Calculated properties

Task: estimate the r2SCAN+rVV10 result for Sr2LaInSe5 in Cmc21.
Answer: energy of the nonpolar reference structure relative to the polar phase 77.5 meV per atom

Q: What does DFT (r2SCAN) give for Na6WP4 in P63mc?
A: The energy of the nonpolar reference structure relative to the polar phase is 219 meV per atom.

Q: What does DFT (r2SCAN) give for Ag$_3$SbS$_4$ in Pmn2$_1$?
A: The energy of the nonpolar reference structure relative to the polar phase is 55.6 meV per atom.

Q: What does r2SCAN+rVV10 give for MgHg2Se2S in Cmc21?
A: The energy of the nonpolar reference structure relative to the polar phase is 114 meV per atom.

Task: estimate the r2SCAN+rVV10 result for Ba$_2$BiInSe$_5$ in Cmc2$_1$.
Answer: energy of the nonpolar reference structure relative to the polar phase 112 meV per atom

Q: What does r2SCAN+U give for MnSb$_4$O$_{12}$ in P1?
A: The energy of the nonpolar reference structure relative to the polar phase is 259 meV per atom.

Task: estimate the DFT (r2SCAN) result for lithium iodate in P6$_3$.
Answer: energy of the nonpolar reference structure relative to the polar phase 301 meV per atom

Task: estimate the DFT (r2SCAN) result for wurtzite AlP in P63mc.
Answer: energy of the nonpolar reference structure relative to the polar phase 314 meV per atom